triclinic C13H10BrNO2 in No. 2; r2SCAN+rVV10; electric field gradient V_zz at N: -8.36 ×10²¹ V/m²; η of the EFG at N: 0.41; N quadrupolar coupling constant C_Q (absolute value): 4.13 MHz; frequency of the uppermost N NQR line: 3.52 MHz; electric field gradient V_zz at Br: 73.5 ×10²¹ V/m²; η of the EFG at Br: 0.05
tetragonal CaFe4Ge6 in No. 121; r2SCAN meta-GGA; largest on-site spin moment (sphere-integrated): 1.78 μB; energy by which the best altermagnetic configuration is favored over the best non-altermagnetic one: -40 meV per magnetic atom